With r²SCAN on HSE06 geometries, we obtain for the (V(N)–Y(Al)) defect complex in 2H-AlN (charge -1, spin 1, about Cs symmetry, nucleus: Al with 4 N at 1.86 to 1.90 Å, 5.32 Å from the atom with the most spin, mean of 2 alike) (remark: the ground state is unsure) an aluminum-27 nuclear quadrupole coupling eQV_zz/h of 2.24 MHz and a spin-up minus spin-down electron count in the atom's Voronoi cell of 0.012 electrons.